Task: estimate the r2SCAN+rVV10 result for BaTb2S4 [Pnma] (at 300 K).
Answer: lattice thermal conductivity (kL) 3.5 W/mK, κL (isotopically pure) 3.5 W/mK, lattice thermal conductivity κL for 100 nm grains 2.2 W/mK, thermal diffusivity of the lattice 2.3 mm²/s, constant-volume volumetric heat capacity ρc_v 1.51 MJ/(m³ K) and heat-capacity-weighted phonon–phonon linewidth in per cent of frequency 1.7